DFT results

According to HSE06 on r2SCAN+rVV10 geometries, calcium- and hafnium-codoped wurtzite AlN, with 8.33% and 8.33% of cation sites occupied, respectively ((0001)-oriented film at -2% epitaxial strain, biaxial, one Al40Ca4Hf4N48 special quasirandom structure, uniform switching through the hexagonal layered (h-BN-type) phase) has a theoretical band gap (at the transition state) of 3.14 eV.
According to HSE06 on r2SCAN+rVV10 geometries, Hf0.5Zr0.5O2:Sc (Pca2₁, 12.5% cation-site substitution, 3.12% of O sites vacant for charge balance) (Hf14Zr14Sc4O62 SQS (one configuration), (111) film strained biaxially by +2%, collective polarization reversal, o-t-o path) (remark: the polar phase is strongly distorted) has a theoretical band gap (at the transition state) of 5.35 eV.
At the HSE06 on r2SCAN+rVV10 geometries level, Mg-doped antipolar orthorhombic Pbca HfO2 with 6.25% Mg on the cation sites and 3.12% charge-compensating O vacancies on the O sites (in-plane lattice fixed to the polar phase's (111) plane at -2% biaxial strain, most stable orientation of this phase, one Hf30Mg2O62 special quasirandom structure) (remark: not checked against measurements) shows a theoretical band gap (counting any defect levels) of 5.61 eV.
According to LDA, Sn-substituted Pca2₁ Hf0.5Zr0.5O2, 6.25% of cation sites (in-plane lattice fixed to the polar phase's (001) plane at +2% biaxial strain, most stable orientation of this phase, one Hf15Zr15Sn2O64 special quasirandom structure) (remark: not checked against measurements) has a theoretical band gap (counting any defect levels) of 3.68 eV.
According to PBEsol, antipolar orthorhombic (Pbca) HfO2 co-doped with 6.25 cat.% La and 6.25 cat.% Ta (in-plane lattice fixed to the polar phase's (001) plane at -2% biaxial strain, most stable orientation of this phase, one Hf28La2Ta2O64 special quasirandom structure) (remark: not checked against measurements) has a theoretical band gap (counting any defect levels) of 3.55 eV.
According to HSE06, Hf0.5Zr0.5O2 with the monoclinic P21/c structure and dual cation substitution by Y (3.12%) and P (3.12%) (fully relaxed Hf15Zr15YPO64 supercell, one special quasi-random structure) (remark: not checked against measurements) has a theoretical band gap (counting any defect levels) of 5.47 eV.
According to HSE06 on r2SCAN+rVV10 geometries, anatase TiO2:Er,Ta (1 Er and 1 Ta at Ti sites, 16-formula-unit cell) (most stable of the configurations tested, unstressed, P1 space group) (remark: not checked against measurements; 4f levels left out) has a theoretical band gap of 3.66 eV.
At the HSE06 on r2SCAN+rVV10 geometries level, magnesium- and silicon-codoped wurtzite GaN, with 16.7% and 16.7% of cation sites occupied, respectively ((0001)-oriented film at -2% epitaxial strain, biaxial, one Ga32Mg8Si8N48 special quasirandom structure, uniform switching through the hexagonal layered (h-BN-type) phase) shows a theoretical band gap (at the transition state) of 2.88 eV.
At the DD-PBE0 on r2SCAN+rVV10 geometries level, the 8-formula-unit perovskite BaZrO3 cell containing 1 N and 1 F in place of O atoms (most stable configuration found, fully relaxed cell, orthorhombic Pmm2) (remark: not checked against measurements; its symmetry isn't settled) shows a theoretical band gap of 4.53 eV.
According to HSE06 on r2SCAN+rVV10 geometries, Ba-doped m-Hf0.25Zr0.75O2 (P21/c), 6.25 cat% Ba, with 3.12% compensating O vacancies (fully relaxed Zr23Hf7Ba2O62 supercell, one special quasi-random structure) (remark: not checked against measurements) has a theoretical band gap (counting any defect levels) of 5.31 eV.
According to HSE06 on r2SCAN+rVV10 geometries, silicon-doped Hf0.25Zr0.75O2, monoclinic P21/c polymorph, 3.12% cation-site doping (fully relaxed Zr24Hf7SiO64 supercell, one special quasi-random structure) (remark: not checked against measurements) has a theoretical band gap (counting any defect levels) of 5.27 eV.
At the r2SCAN+rVV10 level, layered hexagonal phase of AlN containing magnesium at 16.7% and zirconium at 16.7% of the cation sites, constrained to stay flat (film constrained in plane to the (0001) net of the wurtzite phase, equibiaxial strain -1%, alloy modeled by one Al32Mg8Zr8N48 SQS) (remark: the same calculation in HSE06 missed its lab check) shows a theoretical band gap (counting any defect levels) of 1.01 eV.
According to HSE06 on r2SCAN+rVV10 geometries, R-type (parallel) bilayer GaS with the stacking sequence AbbA BccB (strain: +2% biaxial, stacking order: bottom → top, anions: uppercase) (remark: not checked against measurements) has a theoretical band gap of 2.69 eV.
According to PBEsol, layered hexagonal phase of ZnO containing sodium at 8.33% and gallium at 8.33% of the cation sites, constrained to stay flat (fully relaxed Zn40Na4Ga4O48 supercell, one special quasi-random structure) (remark: the same calculation in HSE06 missed its lab check) has a theoretical band gap (counting any defect levels) of 0.75 eV.
At the HSE06 on r2SCAN+rVV10 geometries level, Ge-substituted Pca2₁ Hf0.25Zr0.75O2, 3.12% of cation sites (all stresses relaxed to zero, one SQS model Zr24Hf7GeO64, homogeneous (not domain-wall) switching with polar and spacer layers swapped) (remark: another path to the same state is lower) shows a theoretical band gap (at the transition state) of 5.82 eV.
According to HSE06 on r2SCAN+rVV10 geometries, Pca21-phase HfO2 with strontium on 3.12% of its cation sites, 1.56% of its O sites vacant to compensate and a further 1.56% vacant without compensation (fully relaxed Hf31SrO62 supercell, one special quasi-random structure) (remark: not checked against measurements) has a theoretical band gap (counting any defect levels) of 2.62 eV.
At the HSE06 on r2SCAN+rVV10 geometries level, Tb-doped m-HfO2 (P21/c), 6.25 cat% Tb, with 1.56% compensating O vacancies (fully relaxed Hf30Tb2O63 supercell, one special quasi-random structure) (remark: not checked against measurements; 4f levels left out) shows a theoretical band gap (counting any defect levels) of 5.41 eV.
According to rev-vdW-DF2, a bilayer of GaSe-type GaInTe2 (Te-In-Ga-Te from the bottom) on GaSe-type GaInTe2 (Te-Ga-In-Te from the bottom) in AbbA BaaB stacking (bottom-up stacking notation, uppercase anions) (remark: not checked against measurements) has a theoretical band gap of 0.81 eV.
At the HSE06 on r2SCAN+rVV10 geometries level, (Sb, N) co-doped rutile TiO2 with 1 Sb replacing Ti and 1 N replacing O in 16 formula units (most stable configuration found, relaxed to zero stress, Fmm2 symmetry) (remark: not checked against measurements) shows a theoretical band gap of 3.03 eV.
At the HSE06 level, HfO2 with the monoclinic P21/c structure and dual cation substitution by Ba (3.12%) and Mo (3.12%) (fully relaxed Hf30BaMoO64 supercell, one special quasi-random structure) (remark: not checked against measurements) shows a theoretical band gap (counting any defect levels) of 2.79 eV.
At the DD-PBE0 on r2SCAN+rVV10 geometries level, a rutile TiO2 supercell (16 formula units) with 1 Ga and 1 V substituting for Ti atoms (lowest in energy of the arrangements tried, relaxed to σ_ij = 0, Cm space group) (remark: not checked against measurements) shows a theoretical band gap of 2.73 eV.
At the PBEsol with spin-orbit coupling level, an α-In2Se3-type monolayer of GaInSSe2 (Se-Ga-S-In-Se from the bottom) (relaxed from a polar start, fourfold metal below and sixfold above) (remark: not checked against measurements) shows a theoretical band gap of 0.35 eV.
At the HSE06 level, tetragonal (P42/nmc) HfO2 with Ga on 9.38% of the cation sites and V on 9.38% of the cation sites (stress-free, one quasi-random Hf26Ga3V3O64 cell) (remark: not checked against measurements; the tetragonal cell is distorted, and is tetragonal only on average) shows a theoretical band gap (counting any defect levels) of 3.76 eV.
At the HSE06 on r2SCAN+rVV10 geometries level, cation-codoped polar orthorhombic ZrO2 containing Zn (3.12% of cation sites) and W (3.12% of cation sites) (cell relaxed to zero stress, single Zr30ZnWO64 SQS, all units switched together through Pbcm, oxygen penetrating the cation planes) shows a theoretical band gap (at the transition state) of 3.81 eV.